Computed values

DFT (r2SCAN) run on BaCuTeO6 (P312), (11-20) surface, 7.7 Å film finished: mean nearest-neighbour (NN) spacing = 1.927 Å, vertical distance between the film's topmost and bottommost nuclei = 7.324 Å, shortest interatomic distance = 1.749 Å
DFT (r2SCAN) run on AuAl (P63/mcm), (0001) surface, 7.1 Å film finished: mean nearest-neighbour (NN) spacing = 2.545 Å, vertical distance between the film's topmost and bottommost nuclei = 4.784 Å, shortest interatomic distance = 2.536 Å
DFT (r2SCAN) run on ScAsS (P4/nmm, #129), (100) face, 7.3 Å thin film finished: mean nearest-neighbour (NN) spacing = 2.497 Å, vertical distance between the film's topmost and bottommost nuclei = 6.150 Å, shortest interatomic distance = 2.462 Å
DFT (r2SCAN) run on HfAlC2 (P4/mmm), (110) surface, 9.0 Å film finished: mean nearest-neighbour (NN) spacing = 2.177 Å, vertical distance between the film's topmost and bottommost nuclei = 6.836 Å, shortest interatomic distance = 2.066 Å
hybrid DFT (HSE06) run on Rb2SnZn2Te4 (C2/m, #12), (010) face, 8.9 Å thin film finished: mean nearest-neighbour (NN) spacing = 2.858 Å, vertical distance between the film's topmost and bottommost nuclei = 7.040 Å, shortest interatomic distance = 2.502 Å
DFT (PBEsol) run on BaMoF6, thin (11-20)-oriented layer, thickness t ≈ 11 Å (ordered-cell indices), Br substitution at the outermost F sites finished: mean nearest-neighbour (NN) spacing = 2.135 Å, height difference Δz between the highest and lowest atoms = 11.94 Å, d_NN between a substituted site and the rest of the film = 2.471 Å
DFT (r2SCAN) run on Sr2AuN (R3m, #160), (11-20) face, 7.6 Å thin film finished: mean nearest-neighbour (NN) spacing = 2.493 Å, vertical distance between the film's topmost and bottommost nuclei = 5.943 Å, shortest interatomic distance = 2.347 Å
DFT (r2SCAN) run on LaCoPdSb2 (P4/nmm), (110) surface, 9.0 Å film finished: mean nearest-neighbour (NN) spacing = 2.653 Å, vertical distance between the film's topmost and bottommost nuclei = 7.344 Å, shortest interatomic distance = 2.448 Å
DFT (PBEsol) run on NiVO4 (C2/m, #12), (110) face, 10.5 Å thin film finished: mean nearest-neighbour (NN) spacing = 1.762 Å, vertical distance between the film's topmost and bottommost nuclei = 9.509 Å, shortest interatomic distance = 1.647 Å
DFT (PBEsol) run on Ta3TiC3Si (Cm), (010) surface, 6.1 Å film finished: mean nearest-neighbour (NN) spacing = 2.105 Å, vertical distance between the film's topmost and bottommost nuclei = 5.924 Å, shortest interatomic distance = 1.996 Å
DFT (PBEsol) run on MgMnAu2 (P4/mmm, #123), (110) face, 4.5 Å thin film finished: mean nearest-neighbour (NN) spacing = 2.689 Å, vertical distance between the film's topmost and bottommost nuclei = 2.619 Å, shortest interatomic distance = 2.656 Å
DFT (r2SCAN) run on HfTa5Mo4 (P4/mmm), (110) surface, 4.5 Å film finished: mean nearest-neighbour (NN) spacing = 2.623 Å, vertical distance between the film's topmost and bottommost nuclei = 2.142 Å, shortest interatomic distance = 2.551 Å